Calculated properties

compound & space group & system & theory & remark & result \\
\hline
cubic diamond (C) & - & substitutional oxygen atom adjacent to a substitutional beryllium atom, net spin 1 μB at charge -1 and 0 μB at charge -2 & DD-r2SCAN & - & mass-weighted displacement ΔQ between the charge states (-1/-2) 0.63 amu^½ Å; largest displacement of an atom between the charge states (-1/-2) 0.14 Å \\
amorphous In-Ga oxide (In:Ga = 1:1) & - & In atom (bonded to 5 O; 3.69 Å from the defect) at interstitial H (charge -1; as H on metal; nearest metals Ga at 1.8 Å, In at 1.9 Å, In at 3.0 Å, In at 3.6 Å and In at 3.7 Å) & r2SCAN & not checked against measurements; a learned potential made the glass; usually not the lowest form at this charge; includes a lasting rearrangement of the glass; without the cell's charged background, about 0.2 eV higher per unit of positive charge; with the core hole its sign may differ & initial-state In 1s binding-energy shift (relative to its element's mean in the defect-free film) 0.06 eV; initial-state In 1s binding-energy shift (relative to the same atom without the defect) -0.02 eV \\
Ir(CH$_{2}$CHCH$_{2}$)(CO)$_{3}$* → Ir(CH$_{2}$CHCH$_{2}$)(CO)$_{2}$* + CO* on CH$_{2}$CHCH$_{2}$-precovered Ir(111) (3.1 CH$_{2}$CHCH$_{2}$/nm²) & - & 1.61 nm² cell & rev-vdW-DF2 & this method missed its lab check on clean surfaces' barriers; a bond is so stretched that an adsorbate may be little more than its pieces; a ligand is bound by another atom than usual & activation barrier from the adsorbed reactant 0.14 eV \\
bare β-Si$_{3}$N$_{4}$ (0001) surface & - & C atom (bonded to 3 H and N; one of 8 alike) of intact adsorbed Zr(NMe2)4, coverage 0.67 per nm² & r2SCAN ΔSCF on r2SCAN+rVV10 geometries & its lab check passed, but had no case like this; the surface is metastable, as it has a lower form; partly dissociated, with a bond stretched by over 18% & core-level C 1s binding energy (from the vacuum level of the adsorbate-free surface, calibrated to one measured line) 291.27 eV \\
HfC & Fm$\bar{3}$m & zinc on the carbon site, rich limits set by the pure elements or spontaneous vacancies, ignoring other compounds & optB86b-vdW on r2SCAN geometries & not checked against measurements & solution energy (Hf-rich, Zn from bulk Zn) 2.27 eV; solution energy (C-rich, Zn from bulk Zn) 3.69 eV \\
NbC & Fm-3m & Re migration by the vacancy mechanism, on Nb's site, paired with a vacancy of Nb & optB86b-vdW on r2SCAN geometries & not checked against measurements & solute-vacancy binding energy (positive if they attract) 0.29 eV \\
periclase (MgO) & - & nitrogen on the oxygen site adjacent to lithium on the magnesium site, charge +3, spin 1/2, about Cs symmetry, nucleus: Mg with 6 O at 2.03 to 2.42 Å, 3.23 Å from the atom with the most spin, mean of 2 alike & DD-PBE0 on HSE06 geometries & - & quadrupole coupling eQVzz/h of ²⁵Mg 8.14 MHz; net spin on the atom (in its Voronoi cell) 0.001 electrons \\
amorphous ternary oxide containing indium and zinc in a mole ratio of 1 to 1 & - & O atom (bonded to 1 In and 3 Zn; 3.87 Å from the defect) at an O vacancy (charge 0; the missing O was bonded to 1 In and 3 Zn; nearest metals In at 1.5 Å, Zn at 1.9 Å, Zn at 2.2 Å, Zn at 2.9 Å and Zn at 3.3 Å) & r2SCAN & not checked against measurements; a learned potential made the glass; with the core hole its sign may differ & initial-state O 1s binding-energy shift (relative to its element's mean in the defect-free film) -0.36 eV; initial-state O 1s binding-energy shift (relative to the same atom without the defect) -0.06 eV \\
Pt$_{2}$Si & I4/mmm & unsupported 0.66-nm-thick nanosheet with (101) faces, made, 6 atomic layers, both faces Pt-terminated and cut 0.82 Å above the next Si layer & PBEsol + non-self-consistent spin-orbit coupling on rescaled r2SCAN geometries & - & density of states at the Fermi level 0.255 states/(eV atom) \\
4H-SiC & P63mc & Si on C's site next to interstitial H, on the quasi-cubic site of C, net spin 1 μB at charge 0 and 0 μB at charge -1, in a metastable form at charge 0 & HISS + one-dimensional multiphonon theory with HSE06 coupling & one charge is never the lowest (negative U); other routes probably dominate; such values missed their lab check badly, and real capture can be far faster & direct multiphonon capture cross-section at 300 K (electron capture at charge 0) 9.4e-24 cm² \\
surface reaction Si$_{3}$H$_{8}$(ads) → SiH$_{3}$SiH$_{2}$SiH$_{2}$(ads) + H(ads) on Co/Si-terminated CoSi(100) initially covered with PF$_{3}$ at 4.3 per nm² & - & 1.17 nm² cell & harmonic transition-state theory on rev-vdW-DF2 & this method missed its lab check on clean surfaces' barriers & log10 of the forward rate constant in s⁻¹ (200 °C) 12.0; log10 of the forward rate constant in s⁻¹ (300 °C) 12.2; log10 of the forward rate constant in s⁻¹ (400 °C) 12.3; log10 of the reaction probability per collision from the gas (300 °C, if the layer doesn't block it) 0.0 \\
gaseous ZnMePh & - & name: methyl(phenyl)zinc & binary-encounter-Bethe (BEB) theory on Hartree-Fock orbitals with an ωB97M-V threshold & this method missed its lab check & peak total electron-impact ionization cross section 18.4 Å² \\
an O vacancy near the interface of orthorhombic Hf0.5Zr0.5O2(100) on amorphous Al2O3 & - & 1.0 Å into the amorphous Al2O3 from interface 2, at a site bonded to 2 Al + 1 Zr, Fermi level at the VBM of orthorhombic Hf0.5Zr0.5O2, against O2 molecules & r2SCAN & one site in one model; not checked against measurements & formation energy (charge +1) 3.62 eV; formation energy (charge 0) 6.64 eV \\
amorphous Ga-Zn oxide (Ga:Zn = 1:2) & - & Zn atom (bonded to 4 O; 3.76 Å from the defect) at an O vacancy (charge 0; the missing O was bonded to 1 Ga and 2 Zn; nearest metals Ga at 1.5 Å, Zn at 1.5 Å, Zn at 1.9 Å, Ga at 3.0 Å and Zn at 3.3 Å) & HSE06 on r2SCAN geometries & such values missed their lab check; a learned potential made the glass & quadrupole coupling C_Q of ⁶⁷Zn 14.4 MHz \\
gaseous VCl3(NEt2) & - & name: trichloro(diethylamido)vanadium & ωB97X-D3(BJ) & - & shortest V-Cl distance (center to ligand) 2.156 Å; longest V-Cl distance (center to ligand) 2.168 Å; V-N distance 1.766 Å; smallest Cl-V-Cl angle 110 degrees; largest Cl-V-Cl angle 116 degrees; smallest Cl-V-N angle 104 degrees \\
HfO$_{2}$ & Pca2$_{1}$ & silicon on the hafnium site adjacent to carbon on the oxygen site, charge +1, spin 1/2, on the O site with 4 Hf at a mean 2.18 Å, about C1 symmetry, nucleus: O with 3 Hf at 2.02 to 2.14 Å, 3.14 Å from the atom with the most spin & r2SCAN on HSE06 geometries & the electron may be partly the host's own; in a test radical the isotropic part was over 25% off the all-electron value & isotropic ¹⁷O hyperfine coupling a -8.94 MHz; axial ¹⁷O hyperfine coupling b (A∥ = a + 2b) -3.40 MHz \\
gas-phase reaction Re(CO)5 → Re(CO)4 + CO & - & - & a collision-limit estimate on CCSD(T)//PBE0-D3(BJ) & not checked against measurements; the program warned about an electronic state & log10 of an upper bound on the high-pressure rate constant in s⁻¹ (200 °C) -3.6; log10 of an upper bound on the high-pressure rate constant in s⁻¹ (300 °C) 0.2; log10 of an upper bound on the high-pressure rate constant in s⁻¹ (400 °C) 2.9 \\
gas-phase proton-transfer reaction Ti(CH$_{3}$)Cl$_{3}$ + HCOOH → Ti(HCOO)Cl$_{3}$ + CH$_{4}$ & - & - & PW6B95-D3(BJ)//ωB97X-D3(BJ) & the same calculation in ωB97M-V missed its lab check on activation energies & activation enthalpy at 298 K (from separated reactants, singlet path) 25.4 kJ/mol \\
amorphous oxide with a metal composition of In:Ga:Zn = 3:2:1 & - & Zn atom (bonded to 5 O; 3.50 Å from the defect) at interstitial H (charge -1; as H on metal; nearest metals Ga at 1.7 Å, Zn at 1.7 Å, Ga at 2.4 Å, In at 2.9 Å and In at 2.9 Å) & r2SCAN & not checked against measurements; a learned potential made the glass; usually not the lowest form at this charge; without the cell's charged background, about 0.2 eV higher per unit of positive charge; with the core hole its sign may differ & initial-state Zn 1s binding-energy shift (relative to its element's mean in the defect-free film) 0.03 eV; initial-state Zn 1s binding-energy shift (relative to the same atom without the defect) 0.08 eV \\
a-Ta$_{2}$O$_{5}$ & - & reaction Ta-O + CH3OH → Ta-OCH3 + H-O of one molecule with one Ta-O bond, at one 1.84 Å bond picked as typical, with the attacked Ta bonded to 6 O, and the leaving O to 2 Ta at an angle of 145° to the bond & transition-state theory on r2SCAN+rVV10 & not checked against measurements; a learned potential made the glass; other bonds change too; the search is unsure in glasses with a metal; includes the molecule's move from another atom, where it may react more easily; rough, as the saddle's unstable mode wasn't resolved; the attacked bond doesn't fully break; a higher saddle may lie on the way; the search may have missed a lower form; no tunnelling or back reaction & log10 of the rate constant in s⁻¹ (once the molecule is beside the bond, 400 °C) 2.3; log10 of the rate constant in s⁻¹ (once the molecule is beside the bond, 900 °C) 6.6 \\
amorphous ternary oxide containing gallium and zinc in a mole ratio of 2 to 1 & - & O atom (of a hydroxyl; neighbours Ga at 1.88 Å (which has 5 O), Zn at 2.01 Å (5 O); H at 0.972 Å; 0.97 Å from the defect) at interstitial H (charge -1; as a hydroxyl; nearest metals Ga at 2.4 Å, Zn at 2.5 Å, Zn at 2.7 Å, Ga at 3.2 Å and Ga at 3.2 Å) & LAK on r2SCAN geometries & such values missed their lab check; a learned potential made the glass; metals trap two of the electrons; the sign means little, as η is near 1 & quadrupole coupling C_Q of ¹⁷O -6.26 MHz; field-gradient asymmetry η 0.81 \\
the reaction MoO2(acac)2* → MoO(acac)2* + O* on Mo(110) precovered with 4.6 H per nm² & - & 1.75 nm² cell, acac: acetylacetonate & optB88-vdW//rev-vdW-DF2 & the same calculation in rev-vdW-DF2 missed its lab check on clean surfaces' barriers & energy of the transition state relative to the gas-phase reactant -5.68 eV \\
Ta replacing Ti at the (113) twin boundary in C54-phase TiSi$_{2}$ & - & most stable site, one solute atom per 0.72 nm², with a the shortest axis and c the longest & r2SCAN & - & shortest Ta-Si distance from the solute 2.50 Å; shortest Ta-Ti distance from the solute 3.15 Å; Bader charge of the Ta solute 0.86 e; Voronoi volume of the Ta solute 14.4 Å³ \\
Si0.5Ge0.5(100)-(2×1), with one Cl on each dimer atom & - & etch step Cl(g) → Cl (on its neighbour Si), with none of the surface's bonds parted (the first reaction of Cl• near the Si-Si back bond of (*Ge)(*GeCl)(*Si)SiCl), 1.22 nm² cell & HSE06-D3(BJ)//r2SCAN+rVV10 & this method missed its lab check on barriers; another bond may react more easily; its electronic state is in doubt; one random arrangement of the alloy; semilocal DFT tends to lower or remove radicals' barriers; the etchant has already bound at the start; the saddle may be that of another motion; without the halogen atom's spin-orbit coupling & transition-state energy (relative to the separated reactants) -1.16 eV \\
5-atom iron cluster on the (0001) surface of cobalt & - & lowest heaped or upright form & RPBE & - & shortest Fe-Fe distance within the cluster 2.39 Å; shortest distance to a surface Co atom 2.36 Å; net Bader charge on the cluster 0.68 e; net Hirshfeld spin moment on the cluster 15.5 μB; adhesion energy against the free cluster frozen in this shape (positive if bound) 8.42 eV \\
Bi$_{3}$SbTe$_{6}$ & R$\bar{3}$m & argon in an interstitial position, an ordered alloy & HSE06 & a lower state may be missing; the carriers may be the host's own; a charge may not be stable; a further charge may be stable; this method missed its lab check & lowest stable charge 0.00 e \\
a-Hf$_{2}$Si$_{2}$O$_{5}$N$_{2}$ & - & reaction Si-O + HBr → Si-Br + H-O of one molecule with one Si-O bond, at one 1.64 Å bond picked for a low transition state, with the attacked Si bonded to 4 O, and the leaving O to 2 Si at an angle of 135° to the bond & rev-vdW-DF2 on r2SCAN+rVV10 geometries & the same calculation in r2SCAN+rVV10 missed its lab check on reaction energies; a learned potential made the glass; other bonds change too; the search is unsure in glasses with a metal; the molecule splits at another bond first & reaction energy (from the free gas and the empty glass, negative if favourable) 0.86 eV \\
Re & P6$_{3}$/mmc & nitrogen interstitial migration, in the slowest direction, within the (001) plane & PBEsol + harmonic transition-state theory on rescaled r2SCAN geometries and vibrations & the same calculation in r2SCAN missed its lab check on diffusivities & log10 of the diffusivity in m²/s (100 °C) -33.2; log10 of the diffusivity in m²/s (400 °C) -20.9; log10 of the diffusivity in m²/s (800 °C) -15.2; activation energy of diffusion (Arrhenius slope at 400 °C) 2.05 eV; log10 of the diffusion prefactor D0 in m²/s (400 °C) -5.6 \\
rutile GeO2 & P42/mnm & Cl migration by the vacancy mechanism, path: the lowest for long-range travel, on O's site, paired with a vacancy of O, charge +1 & r2SCAN & not checked against measurements & migration barrier 4.48 eV; migration volume (positive if pressure raises the barrier) 15.1 Å³; slope of the migration barrier with tensile biaxial strain in the (001) plane -324 meV/%; slope of the migration barrier with tensile strain under uniaxial stress along [100] (minimum over orientations) -121 meV/%; slope of the migration barrier with tensile strain under uniaxial stress along [100] (maximum over orientations) -50 meV/% \\
Nb_5/hydroxylated α-Al$_{2}$O$_{3}$(0001) with 15.3 μ-OH per nm² & - & - & r2SCAN+rVV10 & this method missed its lab check; reactions weren't searched for, so a lower one may exist & energy of a form that breaks surface bonds, relative to the lowest intact form -1.93 eV \\
the aqueous oxidation of the Ge-Ge bond of Ge(GeH3)2(OH)-GeH3 (a cluster model of germanium) by peracetic acid & - & 3 further explicit waters, etchant at 1 mol/L, one-step oxidation & r2SCAN-D4/SMD//B3LYP-D4 & this method missed its lab check & Gibbs energy of the transition state relative to the separated reactants (2 Ge-O bonds form, Ge-Ge breaks, O-O breaks and H transfer, 25 °C) 79.6 kJ/mol \\
HfF$_{4}$ ($\bar{1}$11) & - & reaction Hf(hfac)* + F* + Hhfac(g) → Hf(hfac)2* + HF(g) at a top Hf atom (originally bonded to 6 F), 1.78 nm² cell & HSE06-D3(BJ)//r2SCAN+rVV10 & not checked against measurements & reaction energy of the ligand's uptake -0.32 eV \\